* Mn2RuInN (P4/mmm): SevenNet-l3i5 (machine-learned potential) formation energy -0.12 eV atom⁻¹
* Ni6PtGe4 (P3m1): r²SCAN formation energy -0.21 eV atom⁻¹
* NiPtCu6 (P4/nmm): r²SCAN formation energy -0.06 eV atom⁻¹
* La2PdPtAu2Al4 (Amm2): PBEsol formation energy -0.86 eV atom⁻¹
* BaNiIrSi2 (I-4m2): LDA (remark: doubtful: it includes the strain energy of another functional's geometry) formation energy -0.63 eV atom⁻¹
* Fe7Pd (Pmmm): HSE06 (remark: doubtful: it includes the strain energy of another functional's geometry) formation energy -0.04 eV atom⁻¹
* NiPd3Au3Al (C2/c): r²SCAN formation energy -0.29 eV atom⁻¹
* NiGa3 (P4_2/mnm): PET-OMat-S (machine-learned potential) formation energy -0.19 eV atom⁻¹
* YbMn2Ge2 (I4/mmm): r²SCAN (remark: not the ground state; doubtful) formation energy -0.54 eV atom⁻¹
* Al6PAs5 (R3): PBEsol formation energy -0.45 eV atom⁻¹
* TiCoCuNi (F-43m): PBEsol formation energy -0.11 eV atom⁻¹
* Pb3Hg3S2Te4 (P3m1): PET-MAD-S 1.6 (machine-learned potential) formation energy -0.26 eV atom⁻¹
* Au2AsPO8 (P-4): HSE06 (remark: doubtful: it includes the strain energy of another functional's geometry) formation energy -0.97 eV atom⁻¹
* Sc3Sn (Pm-3m): PBEsol formation energy -0.47 eV atom⁻¹
* Ca4BiSe2Cl (I4/mmm): TPSS formation energy -1.77 eV atom⁻¹
* CuAgAl2Te4 (Aem2): r²SCAN formation energy -0.39 eV atom⁻¹
* LaSc6InN8 (C2/m): rSCAN formation energy -1.72 eV atom⁻¹
* Sn3Pb4Si3 (Imm2): PBEsol formation energy 0.30 eV atom⁻¹
* AlB7P6As2 (P3m1): HSE06 (remark: doubtful: it includes the strain energy of another functional's geometry) formation energy -0.28 eV atom⁻¹
* Na2LiCa6N3Te3 (C2/m): PET-OMat-S (machine-learned potential) formation energy -1.03 eV atom⁻¹
* Co3GaAl2 (I4/mmm), I4/mmm order with 67% unlike pairs: N12 formation energy -0.65 eV atom⁻¹
* NaNi2In2 (C2/m): r²SCAN formation energy -0.01 eV atom⁻¹
* Hf2Ti4AuSb (Pm): HSE06 formation energy -0.32 eV atom⁻¹
* Y2MnS4 (Fd-3m): LDA formation energy -1.67 eV atom⁻¹
* InB4N2As3 (R3m): LDA (remark: doubtful: it includes the strain energy of another functional's geometry) formation energy -0.08 eV atom⁻¹
* FeSi2 (P4/mmm): RPA@PBEsol (remark: doubtful: it includes the strain energy of another functional's geometry) formation energy -0.25 eV atom⁻¹ [lab value: formation enthalpy -77.8 kJ/mol, or -0.269 eV/atom (tetragonal)]
* Sr2Sc2O5 (P4/mmm): HSE06 formation energy -3.28 eV atom⁻¹
* NiAu2InBi (P3m1): r2SCAN+rVV10 formation energy 0.08 eV atom⁻¹
* LaY5As6 (C2/m): HSE06 (remark: doubtful: it includes the strain energy of another functional's geometry) formation energy -1.81 eV atom⁻¹
* SnTeS4 (P2/m): LDA (remark: doubtful: it includes the strain energy of another functional's geometry) formation energy -0.28 eV atom⁻¹
* In5Bi3S3 (Pmm2): r2SCAN+D3(BJ) (remark: doubtful: it includes the strain energy of another functional's geometry) formation energy -0.30 eV atom⁻¹
* MgTe2O5 (C2/c): MS1 formation energy -1.57 eV atom⁻¹